gas-phase Sc(N(CH3)2)3 + OH -> Sc(CH3NCH2)(N(CH3)2)2 + H2O by ωB97M-V//ωB97X-D3(BJ) (remark: this method missed its lab check on transition metals' reaction enthalpies) => ΔH_rxn at 298 K -150.2 kJ mol⁻¹, reaction Gibbs free energy (T = 100 °C, p = 1 bar) -157.3 kJ mol⁻¹, reaction Gibbs free energy (T = 200 °C, p = 1 bar) -159.3 kJ mol⁻¹, reaction Gibbs free energy (T = 300 °C, p = 1 bar) -161.3 kJ mol⁻¹, reaction Gibbs free energy (T = 400 °C, p = 1 bar) -163.3 kJ mol⁻¹
defective α-AlF3(01-12) surface with one AlF3 added as an ad-unit, reaction Al(NH2)* + 2 F* → AlF2(NH2)(g) at the added Al atom (originally bonded to 5 F), cell area 1.92 nm² by HSE06-D3(BJ)//r²SCAN+rVV10 (remark: not checked against measurements) => E_des of the etch product 3.74 eV